According to hybrid DFT (HSE06), a neutral vacancy on the S sublattice (site 2 of 2) in orthorhombic ordered CdS₀.₆Se₀.₄ (space group Imm2) (30-atom simulation cell) has a computed widest band gap in the vicinity of the Fermi level of 2.142 eV and a computed energy separation between the highest filled and lowest empty states of 2.142 eV.
According to PET-OMat-S (machine-learned potential), the (100) tetragonal RhCo surface (space group I4₁/amd) (7.2 Å thick film) has a specific surface energy of 2.36 J m⁻².